Simulation summary

Pd₄Na₈TeS₇ (P1, No. 1) was studied in HSE06 with spin-orbit coupling, where its share of Rashba's pattern in the valence edge's spins in HSE06 equals 11 %.
Within HSE06 with spin-orbit coupling, PbCsF₃ (P4mm, No. 99) is found to have a share of Rashba's pattern in the valence edge's spins in HSE06 of 100 %.
Within HSE06 with spin-orbit coupling, PbC₂NH₈I₂Br (P1, No. 1) is found to have a share of Rashba's pattern in the valence edge's spins in HSE06 of 63 %.
Within HSE06 with spin-orbit coupling, (NH4)3Pb3BiTe4F4 (P3m1) is found to have a share of Rashba's pattern in the valence edge's spins in HSE06 of 100 %.